First-principles data

formula; space group; system; functional; result
Ni3Zn4; P63/m; -; r²SCAN+SOC; density of states within about 0.4 eV of the Fermi level 0.548 states/eV per atom
tetragonal ScZr8; I4/mmm; (001) slab, 8.8 Å thick; r²SCAN; density of states within about 0.2 eV of the Fermi level 1.782 states/eV per atom